First-principles data

At the HSE06 on r2SCAN geometries level, an O atom (bonded to 2 In and 2 Zn; 2.74 Å from the defect) at an O vacancy with one H 3.4 Å away (charge -1; as H on metal; the missing O was bonded to 2 In, 1 Ga and 1 Zn; the metals nearest to the vacant site are In at 1.9 Å, In at 1.9 Å, In at 2.5 Å, Zn at 2.5 Å and Ga at 3.3 Å) in amorphous In-Ga-Zn-O (In:Ga:Zn = 3:1:1) (remark: such values missed their lab check; a learned potential made the glass; metals trap two of the electrons, and in HSE06 such forms are almost never as stable as charge +1) shows an oxygen-17 quadrupolar coupling C_Q of 2.41 MHz. According to HSE06//r2SCAN+rVV10, the removal of one surface atom as H2O(g) on fluorinated anatase TiO2(101), with 5.2 terminal F and 5.2 bridging F per nm², after adsorbing 3.4 HF per nm² (periodic surface cell, 1.16 nm² in area) (remark: not checked against measurements; a rebuilt layer, which a real surface needn't reach; an upper bound) has an energy required for removal at the least strongly held site found, any ligands being taken from the surface of 0.93 eV. According to r2SCAN molecular dynamics, a recoiling N atom in GaN (P63mc) (wurtzite structure, bonded to 4 Ga, 192-atom cell at 0 K, kicked along [0.19 0.81 -1 0.17], 14° from pointing at a bonded neighbour, on a line that passes 0.5 Å from the Ga atom 1.9 Å ahead, one trajectory after a recoil of 20.6 eV) has a kinetic energy of the primary knock-on atom at 291.63 fs of 0.29 eV and a kinetic energy of the primary knock-on atom at 438.37 fs of 0.25 eV. At the r2SCAN+rVV10 level, a short-circuited NiAl(110)/wurtzite AlN(0001)/NiAl(110) capacitor (8 cation planes thick, CsCl-type NiAl strained to fit the film, abrupt single-domain model, polarized from bottom to top, with one N moved from the film's outermost layer into the electrode at the top interface, one per 42 Å², neutral cell, planes counted from the interface that the polarization points away from) (remark: not checked against measurements; the electrode is strained by up to 6.0%) shows a cation–anion polar displacement along the film normal in cation plane 1 of 0.57 Å, a cation–anion polar displacement along the film normal in cation plane 2 of 0.59 Å, a cation–anion polar displacement along the film normal in cation plane 3 of 0.59 Å, a cation–anion polar displacement along the film normal in cation plane 4 of 0.59 Å, a cation–anion polar displacement along the film normal in cation plane 5 of 0.59 Å and a cation–anion polar displacement along the film normal in cation plane 6 of 0.59 Å. At the ωB97M-V//r2SCAN+rVV10 with a CCSD(T) cluster correction level, the reaction O-SbI2* + H2O → O-SbI(OH)* + HI (co-reactant's ligand exchange; following O-H* + SbI3 → O-SbI2* + HI; the grafted Sb is bonded to one O of the surface) on hydroxylated α-cristobalite SiO$_{2}$(101) with 4.9 single silanols per nm² (slab model with a 1.63 nm² lateral cell) (remark: not checked against measurements) shows an adsorption energy before reaction (negative if bound) of -0.67 eV, an energy of the separated products relative to the separated reactants of 0.61 eV, a ΔE$_{rxn}$ from the separated reactants to the adsorbed products, prior to desorption of 0.37 eV and a ΔE$_{des}$ of the gaseous product of 0.24 eV. According to DFT-r2SCAN, one impact of a neutral 25 eV Ar atom on fluorinated monoclinic HfO$_{2}$ (($\bar{1}$11) face) with 18.3 F per nm², after substitution of 2 F for O at 4.6 per nm² (normal incidence, aimed 0.1 Å from the highest Hf atom, on a line passing 1.35 Å from F 1.2 Å above the top and 1.67 Å from F 1.0 Å above the top, slab at 0 K, at the moment of greatest force on the projectile) (remark: not checked against measurements; one trajectory, not a mean) has a PE vs. resting slab + distant projectile of 15.35 eV. At the DFT-r2SCAN level, O$_{\mathrm{i}}$ migration in tetragonal TiTaN$_{2}$ (I4$_{1}$/amd) (on the way O takes a site of N and pushes that atom out, at the highest saddle for diffusion in three dimensions, O next to 2 Ti and 2 Ta and 2 N, host N displaced off the lattice sites) (remark: the real crystal is probably full of vacancies, unlike this ideal one) shows an O vibrational energy ħω (lowest of three modes, frozen host lattice) of 51 meV, an intermediate ħω of the three localized O modes in a rigid host lattice of 78 meV and a highest vibrational mode energy ħω of O (host atoms fixed) of 98 meV. At the RPBE//r2SCAN+rVV10 level, the etch step H2O2(g) → H2O (near the surface, with no covalent bond to it) + O (on a further Ge and its neighbour Ge), with the surface's Ge-Ge and Ge-Ge parted (the first reaction of H2O2 near the Ge-Ge back bond of (*Ge)(*Si)(*SiH)GeH) on Si0.5Ge0.5(100)-(2×1), with one H on each dimer atom (near the site: one Ge that starts bonded to Si at 2.38, Ge at 2.44, Ge at 2.44 and Ge at 2.46 Å, 1.22 nm² cell) (remark: r2SCAN+rVV10 missed its lab check on barriers; another bond may react more easily; one random arrangement of the alloy) shows a barrier height ΔE‡ above the adsorbed pre-reaction complex of 0.69 eV, a TS energy relative to isolated reactants of 0.82 eV, a reverse activation energy of 2.07 eV and an overall energy barrier (largest rise from any state to a later one) of 0.82 eV. At the DFT-PBEsol level, an ordered substitutional alloy with N occupying 1/16 of the Si sites in silicon (Fd$\bar{3}$m) (R3m Si$_{15}$N cell, zero net charge, (111)[11$\bar{2}$] shear deformation with all other strains free to relax) (remark: the cell distorts with no load, and only one orientation of that was followed) shows a shear force per unit deformed area at 1.4% shear strain of 0.55 GPa, a shear force per unit deformed area at 3.5% shear strain of 1.31 GPa, a shear force per unit deformed area at 7% shear strain of 2.42 GPa, a shear force per unit deformed area at 8.8% shear strain of 2.88 GPa, a shear force per unit deformed area at 10.5% shear strain of 3.26 GPa and a shear force per unit deformed area at 11.4% shear strain of 3.41 GPa. According to rev-vdW-DF2, an ordered monolayer of the phosphonic acid C7H9O3P (R-PO(OH)2 → RPO3H* + ½ H2, R = benzyl) on pristine Ir(111) (surface density 3.93 molecules per nm², 2 in each cell) (remark: this kind of calculation missed its lab check; such tilts were far too large) has an average angle between the molecular tails and the surface normal of 56 °. At the PBE0-D3(BJ)//ωB97X-D3(BJ) level, the gas-phase reaction SiH$_{2}$I$_{2}$ + CH$_{3}$CH(CH$_{3}$)OH → SiH$_{2}$IOCH(CH$_{3}$)$_{2}$ + HI (remark: the same calculation in ωB97M-V missed its lab check on activation energies) shows an enthalpy of activation at 298 K (singlet pathway, from separated reactants) of 9.7 kJ mol⁻¹. At the DFT-r2SCAN level, an extra Nb atom in amorphous Ru37Ta37N26 (relaxed from the largest voids, mean over sites) (remark: not checked against measurements; a learned potential made the glass) shows a formation energy in the Nb-rich limit (bulk Nb reference) of 0.12 eV. At the B2GP-PLYP-D3(BJ)//ωB97X-D3(BJ) level, the gas-phase dissociative electron attachment e⁻ + SbMe2(NiPr2) → SbMe2 + NiPr2⁻ (remark: not checked against measurements) shows a thermochemical threshold at 0 K of 1.48 eV. According to DD-r2SCAN, a defect pair of carbon on the oxygen site and magnesium on the aluminum site in corundum (aluminum oxide) (most stable geometry for each charge state) (remark: the supercell may bias an open shell's anisotropy; not checked against measurements) has a dE_f/dε_∥ ((001) biaxial strain, tension positive, charge state -1, E$_{F}$ = E$_{VBM}$) of -329 meV/%, a lowest slope of formation energy vs. tensile strain among defect orientations, uniaxial stress along [100], charge -1, Fermi level at the valence band maximum of -146 meV/% and a maximum strain derivative of the defect formation energy over orientations, uniaxial tension along [100], charge state -1, Fermi level at the VBM of -88 meV/%. According to B3LYP-D4/C-PCM with 12 explicit outer waters, [Cr(C$_{4}$H$_{5}$O$_{6}$)(H$_{2}$O)$_{4}$]²⁺ in aqueous solution (octahedral, quartet, ligand bound by 1 alcohol OH and 1 carboxyl O, protonated at alcohol O, carboxyl O and coordinated alcohol O; ligand, in any protonation state: L-tartrate) has a Cr–O(ligand carboxyl) bond distance (mean) of 1.969 Å, an average chromium–alcohol OH bond length of 1.996 Å, an average Cr–OH₂ bond length of 1.995 Å, a no. of H-bonds donated to outer H₂O of 9 and a n$_{HB}$ accepted from outer-shell waters of 3. According to DFT-r2SCAN, an O atom (neighbours Ga at 1.85 Å (which has 5 O), In at 2.05 Å (5 O), In at 2.12 Å (5 O); 2.39 Å from the defect) at an O vacancy (charge +2; the missing O was bonded to 3 In and 1 Ga; nearest metals In at 2.2 Å, Ga at 2.2 Å, In at 2.3 Å, In at 2.5 Å and In at 3.3 Å) in amorphous In-Ga oxide (In:Ga = 3:1) (remark: not checked against measurements; a learned potential made the glass; the structure isn't a minimum in HSE06; without the cell's charged background, about 0.2 eV higher per unit of positive charge; with the core hole its sign may differ) has a ΔE$_{B}$(O 1s, initial state) with respect to the pristine-film O average of 0.33 eV and an initial-state O 1s core-level binding energy shift relative to the same atom in the defect-free structure of 0.93 eV.